| crystal | system | theory | remark | average formation energy per adsorbate with respect to solid Al, CH4 gas and H2 gas, 11.6 adsorbates/nm² [eV] | average formation energy per adsorbate with respect to solid Al, CH4 gas and H2 gas, 12.5 adsorbates/nm² [eV] |
|---|---|---|---|---|---|
| Al(CH3) adsorbed on Mo(111) | simulation cell of 1.2 nm² in the surface plane | rev-vdW-DF2 | not checked against measurements; at best metastable in rev-vdW-DF2 | -0.44 | -0.31 |